Simulation summary

r2SCAN on r2SCAN+rVV10 geometries run on bare Mo(110) surface, surface Mo atom (bonded to 10 Mo, and to Cl and Ti of the adsorbate; 0.1 Å below the adsorbate-free surface's top heavy atom; one of 2 alike) beside intact adsorbed TiCl4, adsorbate coverage of 0.89 per nm² (remark: partly dissociated, with a bond stretched by over 18%; at best metastable, as a reacted form is lower) finished: ground-state q_Bader(Mo) = 0.02 e, Bader charge on core-ionised Mo, counting the hole's positive charge = -0.42 e